Calculated properties

formula  space group  system  functional  result
silicon (Si)  Fd-3m  substitutional N on the Si site at the interstitial-type Frank partial dislocation, Burgers vector 1/3⟨111⟩, line along ⟨110⟩, fault plane (111), core structure: 5/7 ring, with every atom fourfold, one defect per 15.4 Å of line  r²SCAN  distance between N and its closest neighboring atom at the core, charge 0 1.77 angstrom; Löwdin charge on N at the dislocation core in charge state 0 -0.91 e; Hirshfeld magnetic moment of N at the dislocation core in charge state 0 0.01 μB; lowest-energy site to core center distance (q = 0) 1.7 angstrom; excess Voronoi cell volume in the defect-free core at its preferred segregation site (charge state 0) -3.9 %
silicon carbide (SiC)  P6_3mc  N_C at a 90° C-core Shockley partial on the (0001) basal plane, 4H polytype, Burgers vector 1/3⟨1-100⟩, line along ⟨11-20⟩, glide plane (0001), core structure: glide set, with the double-period reconstruction, one defect per 12.3 Å of line  r²SCAN  nearest-neighbour distance of N in the bulk, charge state +1 1.91 angstrom; q_Löwdin(N), bulk, defect charge +1 -0.87 e
copper (Cu)  Fm-3m  N interstitial at the 1/2⟨110⟩ edge dislocation, dislocation with b = 1/2⟨110⟩ lying along ⟨112⟩ in the (111) slip plane, defect–image distance 8.7 Å along the line  PBEsol  shortest bond length of N at the dislocation core 1.89 angstrom; Löwdin charge on N at the dislocation core -1.28 e; core-centre distance of the minimum-energy site 5.7 angstrom; excess Voronoi volume of the lowest-energy site, evaluated in the undecorated dislocation core 4.5 %